| compound | system | method | remark | result |
|---|---|---|---|---|
| pristine AlN(10-10) | surface Al atom (bonded to 3 N, and to Cl of the adsorbate; level with the adsorbate-free surface's top heavy atom) beside intact adsorbed SiHCl3, at a coverage of 1.08/nm² | PBEsol ΔSCF on r2SCAN+rVV10 geometries | its lab check passed, but had no case like this; partly dissociated, with a bond stretched by over 18%; its calibration, in a metal, may not carry over; at best metastable, as a reacted form is lower | E_B(Al 2p3/2) (adsorbate-free surface E_vac = 0, calibrated to one experimental line) 77.94 eV |
| pristine iridium (111) substrate | Al atom (bonded to H and 2 C) of intact adsorbed AlHMe2, at a coverage of 0.98/nm² | PBEsol ΔSCF on r2SCAN+rVV10 geometries | its lab check passed, but had no case like this; its calibration, in a metal, may not carry over; at best metastable, as a reacted form is lower; a charge-transfer final state, so the main line may lie higher | Al 2p3/2 core-level binding energy relative to E_F (calibrated against one experimental peak) 73.16 eV |